Computed values

PBEsol run on monoclinic P21/c Hf0.5Zr0.5O2 co-doped with Ga (3.12%) and Ta (3.12%) on the cation sublattice, stress-free, one quasi-random Hf15Zr15GaTaO64 cell (remark: not checked against measurements) finished: orientationally averaged ε∞ = 5.15
HSE06 run on SrAu2 (space group Imma), r2SCAN structure, axes a < b < c finished: G/A (ballistic) across (111) = 0.420 ×10¹⁵ S/m²
scalar-relativistic PBE0 run on neutral Na atom interacting with a neutral Zr atom in vacuum, lowest electronic state found, head-on collision, by centre-of-mass energy (remark: not checked against measurements) finished: internuclear separation at closest approach for E = 1 eV = 2.149 Å, internuclear separation at closest approach for E = 3 eV = 1.881 Å, internuclear separation at closest approach for E = 10 eV = 1.555 Å, internuclear separation at closest approach for E = 30 eV = 1.271 Å, internuclear separation at closest approach for E = 100 eV = 0.948 Å, internuclear separation at closest approach for E = 300 eV = 0.698 Å
rev-vdW-DF2 run on H-terminated Ge(110) (apart from the reaction site), band of the Ge-Si stretch of SiH3 bonded to Ge (one mode per cell) at the reacting site after the step SiH4(g) → SiH3* + H* (at two bonded surface atoms (bare Ge and bare Ge)), 1.4 nm² cell (remark: the product may have lower forms) finished: average length of the stretching bonds = 2.408 Å
ωB97M-V//r2SCAN+rVV10 run on SiCl4 adsorbed on hydroxylated MgO(111), with 13.1 bridging OH per nm², coverage 1.09 per nm², intact (remark: not checked against measurements; a bond of the surface opens) finished: E_ads (negative for stable adsorption) = -0.67 eV
HSE06 ΔSCF on r2SCAN geometries run on amorphous In-Ga oxide (In:Ga = 1:2), Ga atom (neighbours O at 1.86, 1.87, 1.88 and 1.89 Å; nearest metal Ga at 2.91 Å; 2.47 Å from the defect) at interstitial H (charge +1; as a hydroxyl; nearest metals Ga at 2.5 Å, In at 2.6 Å, In at 2.6 Å, In at 2.9 Å and In at 2.9 Å) (remark: not checked against measurements; a learned potential made the glass; includes a lasting rearrangement of the glass; without the cell's charged background, about 0.2 eV higher per unit of positive charge) finished: ΔEB(Ga 2p) with respect to the pristine-film Ga average = 0.44 eV
harmonic transition-state theory on r2SCAN+rVV10//rev-vdW-DF2 run on reaction CpH* → (Cp)* + H* on Rh(111) precovered with 7.9 CO per nm², 1.01 nm² cell (remark: the same calculation in rev-vdW-DF2 missed its lab check on clean surfaces' barriers; any barrier to entering the layer is left out; the slab's lower magnetic state isn't used) finished: log10 γ (reaction probability per gas-phase collision with the surface, no blocking by the layer, 300 °C) = 0.0
r2SCAN+rVV10 run on β-ZrF4(-111), reaction Zr* + 4 F* + SiBr4(g) → Zr vacancy + ZrF3Br(g) + SiFBr3(g) at a top Zr atom (originally bonded to 6 F), 1.80 nm² cell (remark: this method missed its lab check on which materials etch) finished: energy change of the overall reaction per etched atom = 2.37 eV
ωB97M-V//r2SCAN+rVV10 with a CCSD(T) cluster correction run on β-Si3N4(0001) surface with 6.0 NH2/nm² and 6.0 NH/nm², reaction N-AlMeCl* + NH3 → N-AlCl(NH2)* + CH4 (co-reactant's ligand exchange; following N-H* + AlMe2Cl → N-AlMeCl* + CH4; the grafted Al is bonded to one N and two NH2 of the surface), 1.50 nm² cell (remark: r2SCAN+rVV10 missed its lab check on barriers) finished: transition-state energy relative to the adsorbed state = 1.61 eV, transition-state energy relative to the separated reactants = 1.22 eV, activation energy of the reverse reaction starting from an intermediate = 2.70 eV
PBE0-D3(BJ) run on gas-phase reaction Al(MeCp)3 → Al(MeCp)2 + MeCp (remark: not checked against measurements) finished: BDE_298 = 257.0 kJ/mol, reaction entropy at 298 K and 1 bar = 210 J/(mol K)
PBEsol + non-self-consistent spin-orbit coupling on rescaled r2SCAN geometries run on AlPt (space group P213), self-supporting film (orientation (110), thickness 0.34 nm), 6 atomic layers, both faces Al-terminated and cut 0.65 Å above the next Al/Pt layer, 300 K, current along [1-10] (remark: not checked against measurements) finished: ballistic conductance per width G/W at -0.2 eV relative to the Fermi level = 2.01 G₀/nm, ballistic conductance per width G/W at -0.1 eV relative to the Fermi level = 2.05 G₀/nm, ballistic conductance per width G/W at +0.1 eV relative to the Fermi level = 2.54 G₀/nm, ballistic conductance per width G/W at +0.2 eV relative to the Fermi level = 2.49 G₀/nm
transition-state theory on r2SCAN+rVV10 run on a-SiO2 slab with 4.1 surface OH per nm², tricarbonyl(trimethylenemethane)ruthenium adsorbed on a full inhibitor layer of acetic acid (bound by AcOH + OH* → C2H3O2* + H2O; 3.4 per nm²), less one molecule per cell,, 1.45 nm² cell (remark: not checked against measurements; one patch of a glass that a learned potential made; the slab has a lower form; with estimated vibrations) finished: Arrhenius activation energy Ea,des for desorption of the intact molecule, T = 250 °C = 0.54 eV, log10 of the pre-exponential factor for molecular desorption in s⁻¹ at 250 °C = 17.6, log10 of the first-order rate constant for molecular desorption in s⁻¹ at 150 °C = 11.2, log10 of the first-order rate constant for molecular desorption in s⁻¹ at 250 °C = 12.4
r2SCAN ΔSCF on r2SCAN+rVV10 geometries run on TiN(111) with a complete O monolayer at the would-be N positions and 1/3 ML of H bound to O, N atom (in C6H18HfN3; bonded to 2 C and Hf; one of 3 alike) of the adsorbed product of the step O-H* + Hf(NMe2)4 → O-Hf(NMe2)3* + HNMe2, coverage 1.08 per nm² (remark: its lab check passed, but had no case like this; an idealized termination; the product may have lower forms; the hole is probably overscreened in this small cell) finished: N 1s binding energy (referenced to the Fermi level, calibrated to one measured line) = 398.71 eV, nitrogen 1s core-electron binding energy shift (ΔCEBE) from the same level in the substrate = 1.49 eV, ΔBE_final(N 1s) vs. substrate peak = 2.00 eV
r2SCAN run on the hcp Ru(0001) / W-terminated W5Si3-type W5Si3(110) junction, listed from the bottom up, matched at 16:3 surface cells, strained by up to 0.9%, each crystal's close-packed rows turned from the last one's by 9° (remark: this method missed its lab check; an idealized interface; a lower structure may exist) finished: work of adhesion of W5Si3 on Ru = 5.35 J/m^2
RPBE on rescaled r2SCAN geometries run on AlCo (space group Pm-3m), V_Co–S complex, S next to 8 Al and 6 Co, including the vacancy's formation, S taken from S2 gas, removed Co referred to the pure element (remark: not checked against measurements; run without spin, though r2SCAN would give the crystal moments) finished: E_sol (no ZPE) = 2.58 eV, dissolution energy with r2SCAN zero-point correction = 2.60 eV
rev-vdW-DF2//r2SCAN+rVV10 run on Ru(0001) surface covered by disordered RuO2 with 3.8 OH/nm² (Ru native-oxide model), full inhibitor layer of aniline (bound by aniline + OH* → C6H6N* + H2O), 1.57 nm² cell, 3.8 molecules per nm² (remark: r2SCAN+rVV10 missed its lab check on layers' densities and losses; its electronic state is in doubt; one patch of a glass that a learned potential made; sensitive to the site; the layer with a gap isn't in its best packing) finished: ΔE for re-adding the most weakly bound molecule to the layer = -0.62 eV
CCSD(T)//ωB97X-D3(BJ) run on gas-phase dissociative ionization e⁻ + SiF2(NMe2) → SiF(NMe2) + F⁺ + 2 e⁻ (remark: not checked against measurements) finished: thermodynamic threshold energy at 0 K = 21.78 eV
ωB97M-V/C-PCM//B3LYP-D4 run on neutral Si–N hydrolysis of Si(NH2)(OH)2-NHSiH3 (Si3N4 cluster model) in water, 3 further explicit waters, in pure water, associative path (remark: this method missed its lab check; the change with temperature is unreliable; ωB97M-V's Si-N barriers are far below those from measured etch rates) finished: base-10 logarithm of the per-bond Eyring rate (s⁻¹) in neat water at 80 °C = 2.5, base-10 logarithm of the per-bond Eyring rate (s⁻¹) in neat water at 160 °C = 2.9
HSE06 run on zinc-blende AlSb, iron on the aluminum site (FeAl) finished: nearest-neighbour Fe–Sb distance, charge state 0 = 2.64 Å, Fe off-site displacement, q = 0 = 0.04 Å, nearest-neighbour Fe–Sb distance, charge state -1 = 2.65 Å, Fe off-site displacement, q = -1 = 0.05 Å
r2SCAN-D4//ωB97X-D3(BJ) run on the gas-phase dissociative electron attachment e⁻ + RhF2 → RhF⁻ + F (remark: not checked against measurements; a ground state's spin is unsure; an electronic state is unsure) finished: thermodynamic threshold energy at 0 K = 3.19 eV
r2SCAN on r2SCAN+rVV10 geometries run on a free-standing (-111) film of 6 cation layers cut from monoclinic (P21/c) HfO2, bare, doped with 2 Al for Hf and 1 O vacancy per 44 Å² cell, dopants in the second cation layer (remark: the same calculation in r2SCAN+rVV10 missed its lab check) finished: segregation energy relative to the film center (negative = favorable) = -0.335 eV per Al
r2SCAN run on anatase TiO2 (space group I41/amd), Al on Ti's site next to N on O's site, in its lowest form at each charge (remark: the supercell may bias an open shell's anisotropy; not checked against measurements) finished: ∂E^f/∂ε_biax, (001) plane, tensile ε > 0, q = +1, EF = VBM = 19 meV/%, lowest slope of formation energy vs. tensile strain among defect orientations, uniaxial stress along [100], charge +1, Fermi level at the valence band maximum = -59 meV/%, max ∂E_form/∂ε for [100] uniaxial stress, tension positive, maximum taken over orientations, charge state q = +1, εF = VBM = 74 meV/%
LDA + Kubo-Greenwood on PBEsol geometries run on Ru (space group P63/mmc), carbon atoms inserted at random interstitial positions, 3.1 per 100 lattice sites, atoms at rest, averaged over directions (remark: not checked against measurements) finished: residual electrical resistivity = 9.6 μΩ cm, specific residual resistivity of the defects ρ0/c = 3.1 μΩ cm per % of sites
r2SCAN run on non-crystalline In–Ga–Zn oxide with [In]:[Ga]:[Zn] = 1:1:2, O atom (bonded to 1 In, 1 Ga and 2 Zn; 2.91 Å from the defect) at an O vacancy (charge 0; the missing O was bonded to 1 Ga and 2 Zn; nearest metals Ga at 1.5 Å, Zn at 1.6 Å, Zn at 2.0 Å, Zn at 3.5 Å and Zn at 3.6 Å) (remark: not checked against measurements; a learned potential made the glass; with the core hole its sign may differ) finished: initial-state O 1s core-level shift (CLS) from the mean O binding energy in the defect-free film = -0.49 eV, initial-state chemical shift of the O 1s XPS binding energy from the same atom's defect-free value = 0.02 eV
rev-vdW-DF2//r2SCAN+rVV10 run on p(2×2) asymmetric-dimer structure of clean Si(100), reaction SiH4 → SiH3* + H*, 1.18 nm² cell (remark: not checked against measurements) finished: reaction energy to the adsorbed products, relative to the separated reactants = -1.99 eV
rev-vdW-DF2 run on single hafnium solute atom on a substitutional site 5.4 Å below the (100) surface of copper finished: Hf height above the topmost atoms of the clean surface = -5.26 Å, Hf offset from the lattice site = 0.10 Å, shortest Hf–Cu distance = 2.60 Å, net Bader charge of Hf = 1.35 e, greatest distance moved by a host atom = 0.23 Å
ωB97X-D3(BJ) run on gaseous MgCp(SH)⁻, doublet, anion of: (cyclopentadienyl)(sulfanyl)magnesium finished: net Hirshfeld charge on the Mg atom = 0.06 e, Hirshfeld charge of the cyclopentadienyl ligand = -0.56 e, Hirshfeld partial charge of the hydrosulfido ligand = -0.51 e, Hirshfeld spin density on Mg = 0.74, Hirshfeld spin population on the Cp ligand = 0.15, Hirshfeld spin population on the sulfanyl ligand = 0.11
r2SCAN run on amorphous InGaZnO4 (cooled at 270 K/ps), O atom (bonded to 1 In, 1 Ga and 1 Zn; to 2 In and 1 Ga without the defect; 2.46 Å from the defect) at an O vacancy holding one H (charge -1; as H on metal; the missing O was bonded to 2 In, 1 Ga and 1 Zn; nearest metals Ga at 1.8 Å, Zn at 1.9 Å, In at 2.3 Å, In at 3.5 Å and In at 3.6 Å) (remark: such values missed their lab check; a learned potential made the glass; metals trap two of the electrons, and in HSE06 such forms are almost never as stable as charge +1; includes a lasting rearrangement of the glass) finished: ¹⁷O quadrupolar coupling constant C_Q = 3.72 MHz, EFG asymmetry parameter η = 0.43
optB88-vdW//rev-vdW-DF2 run on CH3I_ad → CH3_ad + I_ad on TiSi2(021) (C49 phase, Si termination, axes b > c > a) (remark: not checked against measurements) finished: energy of reaction with all species adsorbed separately = -1.99 eV
r2SCAN on r2SCAN+rVV10 geometries run on a-HfSiO4, reaction Hf-O + NH3 → Hf-NH2 + H-O of one molecule with one Hf-O bond, at one 2.07 Å bond picked as typical, with the attacked Hf bonded to 6 O, and the leaving O to 1 Si and 2 Hf at angles of 100° and 141° to the bond (remark: barely checked against measurements; a learned potential made the glass; probably about 0.2 eV too low, to judge by coupled cluster on molecules; the search is unsure in glasses with a metal; the attacked bond doesn't fully break) finished: saddle-point energy (isolated molecule + pristine glass taken as zero) = 1.66 eV, barrier height from the molecule's lowest-energy configuration adjacent to the bond = 1.76 eV
rev-vdW-DF2 run on cyclo[C(CH2CH3)(SiCl)CHCHCHCH] adsorbed on Ni/Si-terminated NiSi(010) (axes b < a < c) finished: shortest Si-Ni distance (adsorbate Si, surface Ni) = 2.34 Å, shortest bond from adsorbate Si to surface Si = 2.35 Å, shortest C-Ni distance (adsorbate C, surface Ni) = 2.18 Å, shortest C-Si distance (adsorbate C, surface Si) = 1.92 Å, longest C-C bond length in the adsorbate = 1.56 Å, C–Si bond length in the adsorbate = 1.98 Å
r2SCAN+rVV10 run on wurtzite Al0.75Sc0.25N with Zr on 18.8% of the cation sites and compensating vacancies on 6.25% of the cation sites, stress-free, one quasi-random Al24Sc12Zr9N48 cell finished: cell volume divided by the number of cation sites = 23.73 Å³, ratio of the c to the a lattice parameter = 1.366, mean u parameter = 0.4459